Computed values

Nb₅Ir₄Zn (P4/mmm), neutral missing Ir atom (site 2 of 2), 40-atom supercell, referenced to the pure elements; PET-OMat-S (machine-learned potential); defect formation energy 2.8 eV
LiSrBi (Pnma), neutral Bi-on-Sr antisite defect, 24-atom supercell, referenced to the pure elements; MACE-MPA-0+D3(BJ) (machine-learned potential); defect formation energy 2.2 eV
Rh3PtGa2 (P2/m), neutral O interstitial, 24-atom cell, from the pure elements; optB86b-vdW (remark: doubtful: it includes the strain energy of another functional's geometry); defect formation energy 0.7 eV
ordered Cd₀.₅Zn₀.₅Te (P4̄m2), neutral Cd-on-Te antisite defect (next to 4 Cd), 32-atom supercell, referenced to the pure elements; PBEsol (remark: doubtful: it includes the strain energy of another functional's geometry); defect formation energy 2.8 eV
BaRhO₆I (P312), neutral He in an interstitial position, 27-atom supercell, referenced to the pure elements; PBEsol; defect formation energy 0.3 eV
TaWMo₂N₄ (C2), neutral Ta-on-Mo antisite defect (site 2 of 2), 24-atom supercell, referenced to the pure elements; mBEEF (remark: doubtful: it includes the strain energy of another functional's geometry); defect formation energy -1.9 eV
In₅AlN₅As (P1), neutral missing In atom (site 1 of 5), 24-atom supercell, referenced to the pure elements; r2SCAN (remark: doubtful: a missing or small moment may come from starting with too little spin, or none); defect formation energy 1.8 eV
GdPd₂O₄ (I4₁/a), neutral C in an interstitial position, 28-atom supercell, referenced to the pure elements; r2SCAN; defect formation energy 1.7 eV
Hf₂RuSi₂ (C2/m), neutral missing Hf atom (16-fold site), 30-atom supercell, referenced to the pure elements; HSE06 (remark: doubtful: it includes the strain energy of another functional's geometry); defect formation energy 4.3 eV
Mg₆In₂Ga (P6̄2m), neutral interstitial Ga, 27-atom supercell, referenced to the pure elements; PBEsol (remark: doubtful); defect formation energy 1.3 eV
SrAlSi2 (P-3m1), neutral Sr vacancy, 32-atom cell, from the pure elements; PET-OMAD-S (machine-learned potential); defect formation energy 3.0 eV
Ba₄Mg₅La (P4/mmm), neutral H in an interstitial position, 40-atom supercell, referenced to the pure elements; r2SCAN; defect formation energy -0.6 eV